Computed values

ωB97M-V/SMD//B3LYP-D4 with no outer waters and a literature proton hydration energy predicts that the acid ionization [WO2(C3H3O4)2(H2O)](aq) ⇌ H⁺(aq) + [WO2(C3H3O4)2(OH)]⁻(aq) (ligand, in any protonation state: malonate) (remark: this method missed its lab check; the method's mean absolute error on like measurements is 4.1 log units) has a pKa value at 25 °C of -6.6 and a standard free energy of reaction (ΔG°_r, 25 °C) of -37.4 kJ/mol. harmonic transition-state theory on RPBE//rev-vdW-DF2 gives the reaction Cu(dmap)2* → Cu(dmap)* + dmap* on Al-terminated θ-CuAl2(001) precovered with 10.9 O per nm² (1.83 nm² cell, dmap: 1-dimethylamino-2-propoxide) (remark: the layer has a lower arrangement that the search missed; the surface itself rearranges; the layer rearranges into a higher form than its reference, and a lower one may exist) a log10(reaction probability per collision from the gas) at 300 °C, site blocking by the layer ignored of -1.0. r2SCAN gives a Zn atom (bonded to 4 O; 3.57 Å from the defect) at an O vacancy with one H 2.0 Å away (charge -1; as H on metal; the missing O was bonded to 1 In and 2 Ga; the metals nearest to the vacant site are Ga at 1.5 Å, In at 1.6 Å, Ga at 2.3 Å, Ga at 3.3 Å and Zn at 3.6 Å) in amorphous In-Ga-Zn-O (In:Ga:Zn = 1:4:1) (remark: not checked against measurements; a learned potential made the glass; metals trap two of the electrons, and in HSE06 such forms are almost never as stable as charge +1; without the cell's charged background, about 0.2 eV higher per unit of positive charge; with the core hole its sign may differ) an initial-state contribution to the Zn 1s binding energy shift from the average over Zn atoms in the defect-free film of 0.37 eV and a Zn 1s binding energy shift in the initial-state approximation, relative to the same atom without the defect of -0.09 eV. HISS gives a substitutional nickel impurity at the titanium site in anatase (TiO2) (spin state with total moment 2 μB for defect charge +2 and 1 μB for defect charge +1) (remark: the same atoms are lower as another defect; such barriers missed their lab check, and real ones can be far lower) a nonradiative electron capture barrier in the Marcus approximation, charge state +2 before capture of 0.68 eV. PBEsol on HSE06 geometries predicts that Ge on Al's site next to La on Al's site in alpha-Al2O3 (R-3c) (charge +2, spin 1/2, about C1 symmetry, nucleus: La with 11 O at 2.13 to 3.04 Å, part of the defect, 4.13 Å from the atom with the most spin) (remark: the isotropic part lacks core polarization) has an isotropic HFCC for lanthanum-139 of -13.5 MHz and an anisotropic HF constant b of ¹³⁹La (defined by A∥ = a + 2b) of 62.9 MHz. HSE06 on r2SCAN+rVV10 geometries gives wz-GaN:Be,Hf with 4.17% Be and 4.17% Hf as percentages of all cation sites (stress-free, single Ga44Be2Hf2N48 special quasirandom structure, lowest-barrier path found without constraints for polarization reversal in 48 formula units) a calculated band gap (at the transition state) of 3.1 eV. RPBE//r2SCAN+rVV10 predicts that the reaction C2H5* + H* → C2H6(g) (recombinative desorption) at two bonded surface atoms (Ga-C2H5 and Sb-H) on otherwise clean GaSb(110) (1.58 nm² cell) (remark: r2SCAN+rVV10 missed its lab check on barriers) has a forward reaction barrier, Ea,fwd of 1.24 eV and an Ea,rev (from adsorbed products) of 1.99 eV. harmonic transition-state theory on rev-vdW-DF2 gives N2H4* dissociation to 2 NH2* on the Ru(0001) surface covered with 5.9 CH3 per nm² (1.02 nm² of surface per periodic cell) (remark: this method missed its lab check on clean surfaces' barriers; any barrier to entering the layer is left out) a log10(reaction probability per collision from the gas) at 300 °C, site blocking by the layer ignored of 0.0. r2SCAN gives ZnSe (#216) ([110] tensile deformation with full transverse and shear relaxation) a bond distance r_Zn–Se (bond with the largest elongation, ε_tensile = 27.5%) of 2.735 Å, a bond distance r_Zn–Se (bond with the largest elongation, ε_tensile = 30%) of 2.765 Å, a bond distance r_Zn–Se (bond with the largest elongation, ε_tensile = 32.5%) of 2.797 Å and a bond distance r_Zn–Se (bond with the largest elongation, ε_tensile = 35%) of 2.828 Å. HSE06 on r2SCAN geometries gives an O atom (neighbours In at 2.21 Å (which has 6 O), In at 2.28 Å (6 O), In at 2.30 Å (5 O), In at 2.32 Å (4 O); 2.46 Å from the defect) at an O vacancy with one H 3.3 Å away (charge 0; as H on metal; the missing O was bonded to 3 In; the metals nearest to the vacant site are In at 1.6 Å, In at 2.1 Å, In at 2.4 Å, In at 3.1 Å and In at 3.8 Å) in a-In2O3 (remark: a learned potential made the glass; this form is never the stable one in HSE06) a l = 0 component of the spin population in the atom's PAW augmentation sphere of 0.005 electrons and a p-electron spin moment of the atom within its PAW sphere of 0.056 electrons. PBEsol gives Pt_W at the 1/2⟨111⟩ edge dislocation in W (#229) (b = 1/2⟨111⟩, ξ ∥ ⟨112⟩, (110) glide plane, defect repeated periodically every 7.7 Å along the line) a distance of the lowest-energy site from the dislocation core centre of 0.7 Å. HSE06-D3//r2SCAN+rVV10 gives SiMe4 adsorbed on bare GaN(10-10) (non-dissociative adsorption, θ = 1.01 nm⁻²) (remark: not checked against measurements) an adsorption energy, negative when adsorption is favourable of -0.92 eV. r2SCAN gives an In atom (bonded to 4 O; to 5 O without the defect; 3.25 Å from the defect) at an O vacancy holding one H (charge -1; as H on metal; the missing O was bonded to 1 Ga and 2 Zn; nearest metals Zn at 1.4 Å, Ga at 1.8 Å, Zn at 2.0 Å, Zn at 3.4 Å and In at 3.6 Å) in amorphous In-Ga-Zn-O (In:Ga:Zn = 1:1:4) (remark: not checked against measurements; a learned potential made the glass; it may ionize in a larger cell; metals trap two of the electrons, and in HSE06 such forms are almost never as stable as charge +1; without the cell's charged background, about 0.2 eV higher per unit of positive charge; with the core hole its sign may differ) an initial-state contribution to the In 1s binding energy shift from the average over In atoms in the defect-free film of -0.39 eV and an In 1s binding energy shift in the initial-state approximation, relative to the same atom without the defect of -0.03 eV. r2SCAN gives interstitial Ar at the 90° Shockley partial in Si (Fd-3m) (Burgers vector 1/6⟨112⟩, line along ⟨110⟩, glide plane (111), core structure: glide set, with the double-period reconstruction, one defect per 15.4 Å of line) (remark: this method missed its lab check) a binding energy to the dislocation (positive = attractive) at a Fermi level 0.07 eV above the VBM of 2.95 eV and a binding energy to the dislocation (positive = attractive) at a Fermi level 0.59 eV above the VBM of 3.09 eV. optB88-vdW//rev-vdW-DF2 predicts that the reaction Hf(HN(CH3)2)(N(CH3)2)2(NH2)* → Hf(N(CH3)2)2(NH2)* + HN(CH3)2* on Hf/N-terminated HfN(100) (remark: this method puts whole depositions too far uphill) has a ΔE_rxn (species adsorbed separately) of -0.04 eV. r2SCAN on HSE06 geometries predicts that a magnesium–vacancy defect pair (Mg_B–Vac_N) in h-BN (at the measured lattice, charge +1, spin 1/2, about Cs symmetry, nucleus: B with 3 N at 1.42 to 1.47 Å, 1.42 Å from the atom with the most spin, mean of 2 alike) has a ¹¹B quadrupolar coupling constant CQ of 3.67 MHz and a ∫(ρ↑ − ρ↓) dV over the atom's Voronoi cell of 0.011 electrons.